compound & case & functional & remark & result \\
\hline
Ge(110), with one H on each top Ge atom & etch step (*Ge)(*GeH)GeCl2 + HCl(g) → (*Ge)GeCl3 + *GeH2 (HCl breaking the Ge-Ge chain bond; once the site has reacted with 1 HCl), 1.36 nm² cell & HSE06-D3(BJ)//r²SCAN+rVV10 & r2SCAN+rVV10 missed its lab check on barriers; a higher saddle may lie on the way; other bonds change too; the saddle covers only a later part of the step & activation barrier (from the adsorbed state) 1.75 eV; transition-state energy (relative to the separated reactants) 1.44 eV \\
Si(110) with a monolayer of H (one on each outermost Si atom) & etch step Br2(g) → Br (held as an anion, near the surface but with no covalent bond to it) + Br (on a further Si and its neighbour Si), with the surface's Si-Si parted (the first reaction of Br2 near the Si-Si chain bond of (*Si)(*SiH)2SiBr), cell area 1.25 nm² & rev-vdW-DF2//r²SCAN+rVV10 & r2SCAN+rVV10 missed its lab check on barriers; a lower path may exist; another bond may react more easily & activation barrier (from the adsorbed state) 0.71 eV; transition-state energy (relative to the separated reactants) 0.33 eV; reverse barrier 0.18 eV; overall barrier (largest rise from any state to a later one) 0.71 eV \\
hydroxylated α-Al2O3(0001), with 15.3 bridging OH per nm² & reaction O-H* + O-Ti(OH)3* → (O)2Ti(OH)2* + H2O (condensation; following O-H* + TiCl4 → O-TiCl3* + HCl and then O-TiCl3* + H2O → O-TiCl2(OH)* + HCl and then O-TiCl2(OH)* + H2O → O-TiCl(OH)2* + HCl and then O-TiCl(OH)2* + H2O → O-Ti(OH)3* + HCl; the grafted Ti is bonded to one O and two OH of the surface), 1.37 nm² cell & HSE06-D3(BJ)//r²SCAN+rVV10 & not checked against measurements & activation barrier 0.58 eV; reverse barrier (from the adsorbed products) 0.42 eV; overall barrier (largest rise from any state to a later one, desorption included) 0.91 eV \\
SiO$_{2}$ (amorphous, F coverage 4.1 nm⁻²) & etch step (*O)SiF3 + H2O(g) → *OH + SiF3(OH)(g) (H2O breaking the last Si-O back bond; once the site has reacted with 2 HF), four-coordinate Si site, Si-F = 1.56/1.57/1.57 Å and Si-O = 1.60 Å in the initial state, 1.60 Å bond dissociates, 1.45 nm² periodic cell & r²SCAN+rVV10 & this method missed its lab check on barriers; one patch of a glass that a learned potential made; one site of one small amorphous model; the surface is metastable, as it has a lower form & activation barrier (from the adsorbed state) 1.14 eV; transition-state energy (relative to the separated reactants) 0.55 eV; reverse barrier (from the adsorbed products) 0.84 eV \\
amorphous Si3N4 with 4.3 F and 4.3 NH per nm² & etch step (*N)2(*NH)SiF + HF(g) → (*N)(*NH)SiF2 + *NH (HF breaking the Si-N back bond (to *N)), at the Si that starts bonded to F at 1.59, N at 1.69, N at 1.80 and N at 1.84 Å, whose 1.80 Å bond breaks, 1.16 nm² cell & r²SCAN+rVV10 & this method missed its lab check on barriers; its edge-sharing tetrahedra may be unusually reactive; one patch of a glass that a learned potential made; one site of one small amorphous model; the surface is metastable, as it has a lower form & activation barrier (from the adsorbed state) 1.16 eV; transition-state energy (relative to the separated reactants) 0.66 eV \\
bare ZnS(110) of the F4̄3m zinc-blende polymorph & etch step *SH + *SH → *S + H2S(g) (H2S forming from SH and a neighbouring SH; once the site has reacted with 2 HF), 1.22 nm² supercell & r²SCAN+rVV10 & not checked against measurements; a higher saddle may lie on the way; a lower path may exist; the initial surface may have a lower form; the saddle covers only a later part of the step; the saddle may be that of another motion & activation barrier (from the start of the path) 1.46 eV \\